Relaxed structures from a DFT study of these cases:
- bis(ethylcyclopentadienyl)ruthenium adsorbed on a full inhibitor layer of butylsilane (bound by SiH3(nBu) → SiC4H11* + ½ H2; 6.1 per nm²) on bare Cu(111)
- the reaction Ru(EtCp)2 → C14H17Ru* + H* (by C-H scission; Ru(EtCp)2 = bis(ethylcyclopentadienyl)ruthenium) at a full inhibitor layer of butylsilane (bound by SiH3(nBu) → SiC4H11* + ½ H2; 6.1 per nm²) on bare Cu(111)
- the reaction Ru(EtCp)2 → Ru(EtCp)* + EtCp* (Ru(EtCp)2 = bis(ethylcyclopentadienyl)ruthenium) at a full inhibitor layer of butylsilane (bound by SiH3(nBu) → SiC4H11* + ½ H2; 6.1 per nm²) on bare Cu(111)
- the reaction [C4H10Si]H* + Ru(EtCp)2 → [C4H10Si]Ru(EtCp)* + EtCpH (Ru(EtCp)2 = bis(ethylcyclopentadienyl)ruthenium) at a full inhibitor layer of butylsilane (bound by SiH3(nBu) → SiC4H11* + ½ H2; 6.1 per nm²) on bare Cu(111)
- bis(ethylcyclopentadienyl)ruthenium adsorbed on a full inhibitor layer of butylsilane (bound by SiH3(nBu) → SiC4H11* + ½ H2; 6.1 per nm²), less one molecule per cell, on bare Cu(111)
- the reaction Ru(EtCp)2 → C14H17Ru* + H* (by C-H scission; Ru(EtCp)2 = bis(ethylcyclopentadienyl)ruthenium) at a full inhibitor layer of butylsilane (bound by SiH3(nBu) → SiC4H11* + ½ H2; 6.1 per nm²), less one molecule per cell, on bare Cu(111)
- the reaction Ru(EtCp)2 → Ru(EtCp)* + EtCp* (Ru(EtCp)2 = bis(ethylcyclopentadienyl)ruthenium) at a full inhibitor layer of butylsilane (bound by SiH3(nBu) → SiC4H11* + ½ H2; 6.1 per nm²), less one molecule per cell, on bare Cu(111)
- the reaction [C4H10Si]H* + Ru(EtCp)2 → [C4H10Si]Ru(EtCp)* + EtCpH (Ru(EtCp)2 = bis(ethylcyclopentadienyl)ruthenium) at a full inhibitor layer of butylsilane (bound by SiH3(nBu) → SiC4H11* + ½ H2; 6.1 per nm²), less one molecule per cell, on bare Cu(111)

They can include metastable forms and reference structures, such as a clean host or a free molecule. Learned potentials proposed many of the starting structures, and made any amorphous part.

A slab (C50Cu108H117RuSi9), relaxed in r2SCAN+rVV10 with the first 54 atoms held:
285
Lattice="13.0813 0 0 -6.5407 11.3288 0 0 0 35" pbc="T T F"
Cu 2.907 0 6
Cu 7.267 0 6
Cu 11.628 0 6
Cu 0.727 1.259 6
Cu 5.087 1.259 6
Cu 9.448 1.259 6
Cu -1.454 2.518 6
Cu 2.907 2.518 6
Cu 7.267 2.518 6
Cu 0.727 3.776 6
Cu 5.087 3.776 6
Cu 9.448 3.776 6
Cu -1.454 5.035 6
Cu 2.907 5.035 6
Cu 7.267 5.035 6
Cu -3.634 6.294 6
Cu 0.727 6.294 6
Cu 5.087 6.294 6
Cu -1.454 7.553 6
Cu 2.907 7.553 6
Cu 7.267 7.553 6
Cu -3.634 8.811 6
Cu 0.727 8.811 6
Cu 5.087 8.811 6
Cu -5.814 10.07 6
Cu -1.453 10.07 6
Cu 2.907 10.07 6
Cu 1.454 0 8.055
Cu 5.814 0 8.055
Cu 10.174 0 8.055
Cu -0.727 1.259 8.055
Cu 3.634 1.259 8.055
Cu 7.994 1.259 8.055
Cu 1.454 2.518 8.055
Cu 5.814 2.518 8.055
Cu 10.174 2.518 8.055
Cu -0.727 3.776 8.055
Cu 3.634 3.776 8.055
Cu 7.994 3.776 8.055
Cu -2.907 5.035 8.055
Cu 1.454 5.035 8.055
Cu 5.814 5.035 8.055
Cu -0.727 6.294 8.055
Cu 3.634 6.294 8.055
Cu 7.994 6.294 8.055
Cu -2.907 7.553 8.055
Cu 1.454 7.553 8.055
Cu 5.814 7.553 8.055
Cu -5.087 8.811 8.055
Cu -0.727 8.811 8.055
Cu 3.634 8.811 8.055
Cu -2.907 10.07 8.055
Cu 1.454 10.07 8.055
Cu 5.814 10.07 8.055
Cu 2.193 1.252 10.089
Cu 6.553 1.252 10.088
Cu 10.913 1.252 10.089
Cu -0.02 2.513 10.118
Cu 4.34 2.512 10.116
Cu 8.701 2.512 10.114
Cu 2.159 3.763 10.114
Cu 6.52 3.764 10.112
Cu 10.882 3.764 10.115
Cu 0.012 5.028 10.089
Cu 4.372 5.028 10.088
Cu 8.733 5.029 10.086
Cu -2.202 6.289 10.115
Cu 2.158 6.29 10.113
Cu 6.519 6.291 10.117
Cu -0.021 7.54 10.113
Cu 4.339 7.54 10.116
Cu 8.7 7.54 10.116
Cu -2.169 8.806 10.088
Cu 2.192 8.806 10.088
Cu 6.553 8.805 10.088
Cu -4.381 10.066 10.115
Cu -0.021 10.066 10.117
Cu 4.339 10.066 10.115
Cu -2.199 11.317 10.118
Cu 2.16 11.317 10.117
Cu 6.52 11.318 10.114
Cu 0.744 1.254 12.106
Cu 5.108 1.254 12.109
Cu 9.465 1.255 12.107
Cu -1.439 5.031 12.106
Cu 2.919 5.032 12.099
Cu 7.284 5.03 12.1
Cu -3.618 8.806 12.104
Cu 0.742 8.804 12.102
Cu 5.102 8.807 12.102
Cu -1.449 2.533 12.191
Cu 2.914 2.535 12.187
Cu 7.274 2.534 12.184
Cu 0.731 3.757 12.187
Cu 5.095 3.756 12.181
Cu 9.452 3.757 12.177
Cu -3.629 6.308 12.189
Cu 0.728 6.309 12.187
Cu 5.091 6.309 12.19
Cu -1.45 7.532 12.179
Cu 2.909 7.532 12.181
Cu 7.272 7.534 12.187
Cu -5.809 10.086 12.184
Cu -1.447 10.082 12.193
Cu 2.912 10.084 12.188
Cu -3.627 11.307 12.182
Cu 0.733 11.308 12.184
Cu 5.093 11.308 12.183
Si 2.003 1.255 14.049
Si 4.158 5.022 14.047
Si 6.368 1.254 14.057
Si 10.712 1.251 14.059
H 2.994 2.426 14.135
Si -0.202 5.025 14.061
Si 8.529 5.029 14.052
H 5.147 6.191 14.144
Si -2.376 8.802 14.056
Si 1.986 8.806 14.053
Si 6.345 8.805 14.054
H -1.387 9.972 14.149
H 2.97 9.98 14.15
H 3 0.1 14.165
H 7.362 0.094 14.161
H 11.704 0.091 14.177
H -1.376 2.416 14.155
H 7.353 2.42 14.173
H 0.796 3.867 14.165
H 5.153 3.864 14.165
H 9.516 3.874 14.199
H -3.569 6.202 14.151
H 0.779 6.194 14.184
H -1.388 7.643 14.193
H 7.348 7.65 14.152
H 2.978 7.652 14.187
H -5.761 9.977 14.18
H 6.882 5.938 15.627
H 4.782 0.344 15.691
H 0.408 0.4 15.702
H 9.081 0.41 15.691
C 5.413 1.24 15.689
C 1.065 1.277 15.689
C 9.775 1.257 15.704
H 0.399 2.147 15.678
H 4.723 2.09 15.678
H 9.151 2.157 15.735
H -1.8 4.114 15.693
H 2.509 4.18 15.657
H 6.884 4.191 15.668
C -1.164 5.007 15.691
C 3.199 5.03 15.677
C 7.543 5.065 15.663
H -1.849 5.862 15.68
H 2.568 5.926 15.681
H 4.76 7.86 15.667
H -4.019 7.963 15.669
H 0.351 7.958 15.672
C -3.345 8.826 15.68
C 1.015 8.829 15.675
C 5.376 8.766 15.677
H 4.672 9.605 15.665
H -3.992 9.71 15.671
H 0.356 9.705 15.655
H 11.313 0.29 16.877
H 2.615 0.428 16.942
H 6.99 0.439 16.941
C 10.679 1.185 16.934
C 1.946 1.298 16.938
C 6.284 1.279 16.945
H 11.373 2.034 16.943
H 2.604 2.175 16.92
H 6.904 2.184 16.946
H 4.684 4.078 16.931
C -0.293 5.044 16.947
C 4.064 4.984 16.935
C 8.393 5.097 16.931
H 4.772 5.822 16.937
H 0.354 5.93 16.928
H 9.071 5.96 16.91
H -1.844 7.918 16.949
H 6.96 7.989 16.935
C -2.485 8.808 16.944
C 1.871 8.838 16.94
C 6.232 8.809 16.943
H -1.798 9.663 16.945
H 2.537 9.71 16.938
H 0.389 4.184 16.957
H 9.045 4.215 16.972
H 2.534 7.964 16.953
H 6.828 9.73 16.963
H 4.853 0.316 18.228
H 9.181 0.332 18.22
H 0.449 0.441 18.213
C 5.453 1.234 18.225
C 9.905 1.156 18.25
C 1.119 1.308 18.22
H 4.731 2.057 18.209
H 0.463 2.186 18.21
H 2.516 4.19 18.195
H 6.868 4.29 18.209
C 3.23 5.022 18.212
C -1.118 5.055 18.231
C 7.543 5.154 18.196
H -1.815 5.9 18.197
H 2.62 5.933 18.21
H 6.892 6.034 18.15
H 4.806 7.795 18.192
H -4.019 7.982 18.198
H 0.342 7.989 18.183
C 5.387 8.726 18.211
C -3.328 8.833 18.216
C 1.021 8.849 18.206
H 4.645 9.532 18.195
H -3.963 9.727 18.205
H 0.374 9.734 18.193
H 9.307 2.072 18.34
H -1.747 4.156 18.264
H 11.418 0.092 19.38
H 2.595 0.42 19.544
H 7.012 0.488 19.545
C 10.816 1.001 19.46
C 1.951 1.302 19.495
C 6.292 1.311 19.493
H 11.513 1.841 19.538
H 6.86 2.246 19.527
H 4.657 4.04 19.519
H 9.028 4.306 19.523
C 4.063 4.958 19.485
C -0.267 5.142 19.492
C 8.375 5.18 19.468
H 4.762 5.797 19.547
H 0.395 6.011 19.46
H 9.017 6.065 19.508
H -1.889 7.895 19.545
H 2.482 7.945 19.537
C -2.505 8.797 19.497
C 1.835 8.826 19.492
C 6.203 8.797 19.494
H 6.782 9.725 19.544
H 2.598 2.182 19.553
H 0.365 4.256 19.609
H 6.912 7.968 19.562
H -1.831 9.656 19.56
H 2.478 9.707 19.575
H 10.26 0.948 20.397
H 1.312 1.298 20.382
H 5.669 1.268 20.39
H 3.433 4.98 20.377
H -0.887 5.233 20.386
H 7.753 5.178 20.366
H -3.148 8.81 20.38
H 1.185 8.808 20.369
H 5.561 8.759 20.378
H 8.6 2.17 21.121
H 10.943 3.51 21.203
H 5.891 3.648 21.693
C 8.938 2.815 21.918
C 10.173 3.532 21.957
H 1.542 11.166 22.258
H 2.395 9.63 22.392
H 4.417 10.933 22.504
C 5.763 3.602 22.776
H 0.699 9.725 22.851
C 1.647 10.266 22.868
H 6.659 1.653 23.023
H 4.747 3.258 22.983
C 8.196 3.117 23.102
C 10.2 4.288 23.168
H 5.866 4.617 23.166
C 10.914 0.148 23.435
H -0.216 1.245 23.45
C 6.804 2.669 23.402
H -2.084 4.94 23.491
Ru 10.089 2.158 23.641
C 11.929 1.019 23.935
C 8.986 4.029 23.873
C 2.05 10.62 24.293
C 9.837 0.114 24.38
H 6.661 2.624 24.486
H 8.701 4.454 24.824
H 1.239 11.16 24.79
H 2.195 9.696 24.866
C 11.49 1.529 25.193
C 10.204 0.972 25.465
H -1.046 2.209 25.828
H 9.606 1.155 26.345

A slab (C50Cu108H117RuSi9), relaxed in r2SCAN+rVV10 with the first 54 atoms held:
285
Lattice="13.0813 0 0 -6.5407 11.3288 0 0 0 35" pbc="T T F"
Cu 2.907 0 6
Cu 7.267 0 6
Cu 11.628 0 6
Cu 0.727 1.259 6
Cu 5.087 1.259 6
Cu 9.448 1.259 6
Cu -1.454 2.518 6
Cu 2.907 2.518 6
Cu 7.267 2.518 6
Cu 0.727 3.776 6
Cu 5.087 3.776 6
Cu 9.448 3.776 6
Cu -1.454 5.035 6
Cu 2.907 5.035 6
Cu 7.267 5.035 6
Cu -3.634 6.294 6
Cu 0.727 6.294 6
Cu 5.087 6.294 6
Cu -1.454 7.553 6
Cu 2.907 7.553 6
Cu 7.267 7.553 6
Cu -3.634 8.811 6
Cu 0.727 8.811 6
Cu 5.087 8.811 6
Cu -5.814 10.07 6
Cu -1.453 10.07 6
Cu 2.907 10.07 6
Cu 1.454 0 8.055
Cu 5.814 0 8.055
Cu 10.174 0 8.055
Cu -0.727 1.259 8.055
Cu 3.634 1.259 8.055
Cu 7.994 1.259 8.055
Cu 1.454 2.518 8.055
Cu 5.814 2.518 8.055
Cu 10.174 2.518 8.055
Cu -0.727 3.776 8.055
Cu 3.634 3.776 8.055
Cu 7.994 3.776 8.055
Cu -2.907 5.035 8.055
Cu 1.454 5.035 8.055
Cu 5.814 5.035 8.055
Cu -0.727 6.294 8.055
Cu 3.634 6.294 8.055
Cu 7.994 6.294 8.055
Cu -2.907 7.553 8.055
Cu 1.454 7.553 8.055
Cu 5.814 7.553 8.055
Cu -5.087 8.811 8.055
Cu -0.727 8.811 8.055
Cu 3.634 8.811 8.055
Cu -2.907 10.07 8.055
Cu 1.454 10.07 8.055
Cu 5.814 10.07 8.055
Cu 2.192 1.251 10.089
Cu 6.552 1.251 10.089
Cu 10.913 1.251 10.087
Cu -0.02 2.512 10.115
Cu 4.339 2.513 10.118
Cu 8.7 2.511 10.114
Cu 2.158 3.763 10.115
Cu 6.518 3.762 10.114
Cu 10.88 3.764 10.112
Cu 0.011 5.028 10.088
Cu 4.371 5.027 10.089
Cu 8.732 5.028 10.085
Cu -2.202 6.29 10.116
Cu 2.157 6.289 10.113
Cu 6.518 6.29 10.114
Cu -0.022 7.539 10.116
Cu 4.338 7.54 10.114
Cu 8.699 7.54 10.116
Cu -2.169 8.804 10.089
Cu 2.191 8.805 10.089
Cu 6.551 8.805 10.088
Cu -4.382 10.065 10.116
Cu -0.021 10.065 10.117
Cu 4.339 10.066 10.117
Cu -2.201 11.316 10.116
Cu 2.16 11.315 10.118
Cu 6.52 11.316 10.116
Cu 0.743 1.254 12.107
Cu 5.103 1.252 12.106
Cu 9.466 1.253 12.106
Cu -1.44 5.029 12.104
Cu 2.917 5.03 12.101
Cu 7.28 5.03 12.097
Cu -3.619 8.806 12.106
Cu 0.741 8.803 12.106
Cu 5.101 8.803 12.104
Cu -1.45 2.533 12.183
Cu 2.909 2.533 12.189
Cu 7.273 2.534 12.186
Cu 0.728 3.757 12.185
Cu 5.091 3.756 12.187
Cu 9.452 3.755 12.177
Cu -3.631 6.307 12.187
Cu 0.728 6.306 12.189
Cu 5.088 6.308 12.188
Cu -1.451 7.532 12.185
Cu 2.908 7.529 12.18
Cu 7.27 7.531 12.184
Cu -5.809 10.083 12.187
Cu -1.449 10.083 12.188
Cu 2.912 10.081 12.193
Cu -3.629 11.307 12.184
Cu 0.732 11.305 12.184
Cu 5.093 11.307 12.183
Si 6.358 1.253 14.049
Si 8.524 5.024 14.046
Si 10.725 1.25 14.053
Si 1.99 1.251 14.057
H 7.346 2.424 14.143
Si -0.205 5.029 14.062
Si 4.15 5.025 14.054
Si -2.376 8.8 14.059
Si 1.984 8.798 14.059
Si 6.344 8.805 14.056
H 2.974 9.968 14.148
H 2.984 0.092 14.173
H 7.359 0.097 14.156
H 11.721 0.091 14.158
H -1.375 2.418 14.171
H 2.982 2.417 14.153
H 0.784 3.871 14.19
H 5.146 3.864 14.158
H 9.51 3.864 14.186
H -3.572 6.193 14.154
H 0.779 6.199 14.172
H 5.135 6.193 14.171
H -1.38 7.642 14.166
H 2.972 7.641 14.196
H 7.339 7.649 14.174
H -5.752 9.976 14.159
H -1.394 9.969 14.177
H 6.849 4.19 15.631
H 6.9 5.936 15.642
H 9.133 0.337 15.679
H 0.371 0.398 15.693
H 4.781 0.367 15.703
C 9.768 1.23 15.682
C 1.05 1.258 15.7
C 5.421 1.257 15.69
H 0.409 2.146 15.717
H 4.738 2.113 15.679
H 9.082 2.084 15.675
H 2.536 4.126 15.667
H -1.829 4.16 15.686
C -1.179 5.042 15.685
C 3.187 5.007 15.682
C 7.535 5.043 15.654
H -1.849 5.907 15.663
H 2.515 5.873 15.679
H -3.992 7.897 15.668
H 4.725 7.935 15.682
H 0.332 7.973 15.674
C -3.343 8.779 15.685
C 1.019 8.827 15.686
C 5.38 8.814 15.683
H -4.016 9.644 15.682
H 0.384 9.72 15.68
H 4.713 9.682 15.666
H 2.598 0.336 16.897
H 6.995 0.446 16.938
H 11.334 0.412 16.936
C 1.947 1.218 16.936
C 6.302 1.296 16.939
C 10.638 1.259 16.938
H 2.626 2.08 16.936
H 6.936 2.191 16.923
H 11.268 2.157 16.941
H 4.728 4.146 16.934
H 9.001 4.106 16.942
C 4.048 5.007 16.944
C 8.377 5.009 16.927
C -0.317 5.068 16.946
H 9.08 5.85 16.941
H 0.334 5.952 16.938
H -1.798 7.923 16.939
C -2.484 8.779 16.949
C 1.88 8.796 16.948
C 6.241 8.831 16.945
H 2.58 9.64 16.948
H 6.899 9.709 16.94
H 0.362 4.206 16.957
H 4.697 5.892 16.957
H 2.507 7.895 16.953
H 6.912 7.963 16.956
H -1.841 9.669 16.968
H 6.795 4.222 18.148
H 0.468 0.345 18.225
H 9.196 0.309 18.217
H 4.848 0.381 18.225
C 1.16 1.195 18.243
C 9.802 1.223 18.214
C 5.479 1.278 18.223
H 4.782 2.125 18.208
H 9.084 2.051 18.192
H 2.573 4.081 18.202
H -1.793 4.179 18.23
C 3.209 4.975 18.218
C 7.514 5.048 18.184
C -1.148 5.066 18.226
H 2.519 5.826 18.212
H -1.831 5.924 18.211
H 6.911 5.963 18.176
H -3.96 7.842 18.198
H 0.335 7.996 18.208
H 4.736 7.962 18.209
C -3.328 8.738 18.22
C 1.041 8.834 18.222
C 5.399 8.836 18.218
H -4.022 9.586 18.213
H 0.422 9.74 18.214
H 4.734 9.708 18.199
H 0.526 2.09 18.3
H 2.708 0.233 19.421
H 11.347 0.472 19.548
C 2.055 1.109 19.473
C 6.315 1.323 19.495
C 10.632 1.299 19.487
H 6.927 2.229 19.536
H 11.203 2.231 19.531
H 8.9 4.038 19.501
H 4.71 4.13 19.545
H 0.404 4.26 19.509
C 4.039 4.992 19.495
C 8.322 4.967 19.468
C -0.3 5.098 19.49
H 9.032 5.796 19.548
H 0.292 6.017 19.545
H 2.472 7.875 19.545
C -2.505 8.756 19.501
C 1.87 8.787 19.499
C 6.223 8.845 19.498
H 6.868 9.727 19.549
H 6.994 0.468 19.554
H 2.697 1.99 19.559
H 4.659 5.892 19.552
H -1.837 7.891 19.556
H 6.87 7.966 19.561
H 2.558 9.635 19.557
H -1.881 9.653 19.558
H 1.476 1.036 20.394
H 5.682 1.311 20.385
H 10 1.26 20.377
H -0.908 5.035 20.396
H 3.403 4.968 20.383
H 7.682 4.994 20.353
H -3.146 8.74 20.386
H 1.234 8.811 20.387
H 5.582 8.852 20.383
H -0.159 2.468 21.11
H 9.912 4.351 21.436
C 0.079 2.641 22.148
H 1.208 4.576 22.098
H -5.896 10.763 22.066
H 11.44 0.462 22.269
H 9.21 1.817 22.412
H 7.179 3.287 22.366
C 10.097 4.478 22.49
H -1.896 6.434 22.586
C 0.801 3.757 22.671
H 6.08 9.673 22.908
C 6.587 10.637 22.971
C 12.122 0.452 23.124
H 6.805 1.715 23.079
C -2.309 5.579 23.099
C -0.284 1.78 23.233
C 7.382 2.631 23.216
C 8.878 2.328 23.32
C 9.694 3.564 23.516
Ru -1.213 3.736 23.506
H -5.809 10.607 23.82
H 11.507 0.285 24.013
H 9.063 1.639 24.149
H 7.02 3.131 24.116
C 0.889 3.594 24.087
C 0.222 2.38 24.431
C -2.288 5.353 24.509
C 10.127 4.116 24.764
H 1.381 4.265 24.773
H -1.859 6.009 25.249
H 0.124 1.969 25.425
H 9.963 3.672 25.734

A slab (C46Cu108H106RuSi8), relaxed in r2SCAN+rVV10 with the first 54 atoms held:
269
Lattice="13.0813 0 0 -6.5407 11.3288 0 0 0 32.5" pbc="T T F"
Cu 2.907 0 6
Cu 7.267 0 6
Cu 11.628 0 6
Cu 0.727 1.259 6
Cu 5.087 1.259 6
Cu 9.448 1.259 6
Cu -1.454 2.518 6
Cu 2.907 2.518 6
Cu 7.267 2.518 6
Cu 0.727 3.776 6
Cu 5.087 3.776 6
Cu 9.448 3.776 6
Cu -1.454 5.035 6
Cu 2.907 5.035 6
Cu 7.267 5.035 6
Cu -3.634 6.294 6
Cu 0.727 6.294 6
Cu 5.087 6.294 6
Cu -1.454 7.553 6
Cu 2.907 7.553 6
Cu 7.267 7.553 6
Cu -3.634 8.811 6
Cu 0.727 8.811 6
Cu 5.087 8.811 6
Cu -5.814 10.07 6
Cu -1.453 10.07 6
Cu 2.907 10.07 6
Cu 1.454 0 8.056
Cu 5.814 0 8.056
Cu 10.174 0 8.056
Cu -0.727 1.259 8.056
Cu 3.634 1.259 8.056
Cu 7.994 1.259 8.056
Cu 1.454 2.518 8.056
Cu 5.814 2.518 8.056
Cu 10.174 2.518 8.056
Cu -0.727 3.776 8.056
Cu 3.634 3.776 8.056
Cu 7.994 3.776 8.056
Cu -2.907 5.035 8.056
Cu 1.454 5.035 8.056
Cu 5.814 5.035 8.056
Cu -0.727 6.294 8.056
Cu 3.634 6.294 8.056
Cu 7.994 6.294 8.056
Cu -2.907 7.553 8.056
Cu 1.454 7.553 8.056
Cu 5.814 7.553 8.056
Cu -5.087 8.811 8.056
Cu -0.727 8.811 8.056
Cu 3.634 8.811 8.056
Cu -2.907 10.07 8.056
Cu 1.454 10.07 8.056
Cu 5.814 10.07 8.056
Cu 2.182 1.251 10.079
Cu 6.549 1.252 10.098
Cu 10.902 1.251 10.077
Cu -0.023 2.519 10.11
Cu 4.353 2.518 10.08
Cu 8.702 2.51 10.133
Cu 2.157 3.771 10.099
Cu 6.52 3.763 10.119
Cu 10.874 3.764 10.114
Cu 0.013 5.028 10.095
Cu 4.375 5.032 10.092
Cu 8.733 5.028 10.092
Cu -2.198 6.289 10.121
Cu 2.162 6.287 10.124
Cu 6.521 6.293 10.118
Cu -0.019 7.535 10.116
Cu 4.343 7.539 10.122
Cu 8.704 7.541 10.122
Cu -2.165 8.802 10.093
Cu 2.193 8.803 10.091
Cu 6.555 8.804 10.091
Cu -4.383 10.058 10.1
Cu -0.021 10.068 10.117
Cu 4.335 10.065 10.117
Cu -2.187 11.311 10.081
Cu 2.163 11.32 10.132
Cu 6.517 11.308 10.111
Cu 2.902 0.019 12.115
Cu 0.752 1.251 12.085
Cu 5.063 1.253 12.093
Cu 9.495 1.254 12.149
Cu 2.904 2.486 12.115
Cu -1.435 5.018 12.104
Cu 2.92 4.99 12.107
Cu 7.275 5.025 12.099
Cu -3.622 8.841 12.107
Cu 0.732 8.807 12.093
Cu 5.107 8.812 12.103
Cu -1.446 2.518 12.166
Cu 7.271 2.518 12.199
Cu 0.754 3.716 12.195
Cu 5.075 3.727 12.18
Cu 9.455 3.75 12.198
Cu -3.632 6.32 12.188
Cu 0.728 6.296 12.198
Cu 5.09 6.299 12.201
Cu -1.452 7.536 12.194
Cu 2.911 7.517 12.185
Cu 7.269 7.54 12.191
Cu -5.79 10.115 12.198
Cu -1.465 10.11 12.188
Cu 2.913 10.088 12.201
Cu 0.732 11.319 12.193
Cu 5.094 11.32 12.169
Si -0.174 4.964 14.041
Si 4.172 4.983 14.048
Si 8.521 5.039 14.038
Si -2.373 8.844 14.047
Si 1.973 8.79 14.031
Si 6.37 8.862 14.042
Si 6.244 1.248 14.058
Si 10.849 1.253 14.116
H 0.807 3.768 14.107
H 9.514 3.87 14.137
H 0.831 6.121 14.145
H -3.558 6.201 14.129
H 5.138 6.18 14.129
H 2.983 7.635 14.122
H -1.404 7.654 14.14
H 2.961 9.967 14.122
H -5.743 10.074 14.095
H 7.234 0.093 14.218
H 7.224 2.417 14.202
H 5.193 3.857 14.185
H 7.379 7.718 14.176
H -1.353 9.977 14.166
H 11.805 0.095 14.335
H -1.278 2.404 14.359
H 4.543 0.374 15.613
H 9.073 0.362 15.581
C 9.725 1.24 15.635
C 5.199 1.252 15.64
H 4.54 2.127 15.61
H 9.06 2.11 15.585
H -1.862 4.186 15.645
H 4.809 7.91 15.642
H 4.653 9.649 15.616
H 2.575 4.108 15.697
H 6.87 4.23 15.664
C -1.133 5.003 15.668
C 3.218 4.995 15.678
C 7.579 5.065 15.675
H -1.723 5.928 15.651
H 2.54 5.855 15.654
H 6.968 5.976 15.678
H 0.419 7.855 15.667
H -4.009 7.992 15.658
C -3.326 8.849 15.678
C 1.029 8.766 15.666
C 5.389 8.841 15.656
H 0.319 9.6 15.651
H -3.966 9.74 15.689
H 0.907 1.296 16.36
H 6.73 0.384 16.891
C 10.505 1.244 16.949
C 6.059 1.254 16.904
H 6.723 2.129 16.893
H 9.048 4.087 16.925
C 4.098 5.049 16.926
C 8.45 5.007 16.928
H 9.176 5.828 16.92
H 4.807 5.883 16.854
H -1.749 7.956 16.864
H 2.615 8.002 16.923
C -2.449 8.798 16.928
C 1.894 8.827 16.923
C 6.201 8.928 16.948
H 2.495 9.744 16.918
H 11.175 0.375 16.991
H 11.161 2.123 16.994
H 0.261 3.995 16.983
H 4.716 4.145 16.987
C -0.304 4.935 16.95
H 0.446 5.736 16.959
H 6.964 8.141 16.971
H -1.823 9.697 16.982
H 6.749 9.879 16.984
H 2.213 0.38 17.131
H 2.259 2.139 17.134
C 1.592 1.277 17.213
H 8.935 0.354 18.114
H 8.906 2.097 18.097
H -1.776 5.979 18.102
H 2.688 6.114 18.145
H 4.737 7.86 18.089
H 4.601 0.378 18.232
C 5.267 1.249 18.208
C 9.582 1.237 18.162
H 4.605 2.123 18.241
H -1.922 4.244 18.183
H 6.887 4.256 18.195
C -1.189 5.058 18.188
C 7.621 5.071 18.206
C 3.281 5.193 18.206
H 7.033 5.997 18.199
H -3.874 7.76 18.153
H 0.457 7.856 18.187
C -3.271 8.674 18.207
C 1.056 8.775 18.197
C 5.302 8.795 18.176
H -3.988 9.501 18.245
H 0.331 9.598 18.178
H 4.551 9.593 18.156
H 2.552 4.376 18.25
C 0.828 1.295 18.54
H 0.146 0.441 18.579
H 0.197 2.187 18.585
H 6.828 0.363 19.429
C 6.175 1.241 19.431
H 6.82 2.125 19.448
H 4.873 6.012 19.434
H -1.692 7.847 19.447
C 10.33 1.267 19.483
H 10.967 2.153 19.545
H 9.012 4.06 19.533
C 8.45 4.996 19.482
C -0.434 5.06 19.51
C 4.133 5.209 19.468
H 0.334 5.84 19.531
H 9.173 5.815 19.533
H 2.585 8.013 19.542
H 6.842 8.076 19.532
C -2.421 8.661 19.471
C 1.875 8.842 19.479
C 6.043 8.824 19.504
H 2.452 9.77 19.532
H 10.984 0.397 19.592
H 4.673 4.266 19.59
H -1.87 9.598 19.585
C 1.732 1.261 19.731
H 0.06 4.103 19.697
H 6.496 9.801 19.687
H 2.183 3.42 20.115
H -4.578 10.402 20.142
H 9.646 1.282 20.336
H -1.115 5.242 20.346
H 5.367 8.619 20.338
C 2.237 0.088 20.38
H 5.596 1.228 20.354
C 2.355 2.386 20.366
H 7.816 5.053 20.37
H 3.524 5.36 20.363
H -3.035 8.529 20.366
H 1.232 8.8 20.361
C 3.155 0.483 21.399
C 3.229 1.91 21.39
H 11.613 2.505 21.621
Ru 1.197 1.307 21.861
H 5.216 11.15 21.924
H 3.841 2.519 22.039
H -2.843 11.15 22.057
C -0.834 1.973 22.314
C 12.321 0.557 22.476
H -0.184 4.58 22.565
H 2.277 4.31 22.788
C 0.074 2.591 23.232
C 0.231 4.066 23.436
C 0.195 0.287 23.503
C 1.665 4.527 23.664
H 1.702 5.6 23.858
H -6.057 10.64 23.861
C 0.707 1.538 23.968
H -0.387 4.365 24.291
H 2.117 4.019 24.518
H 1.452 1.663 24.739
